YMn9Si2 in I4_1/amd
functional: r2SCAN
Fermi-level DOS projected onto Y 4d orbitals (per eV per Y atom): 0.80
Fermi-level DOS projected onto Mn 3d orbitals (per eV per Mn atom): 0.58
Fermi-level DOS projected onto Si 3p orbitals (per eV per Si atom): 0.12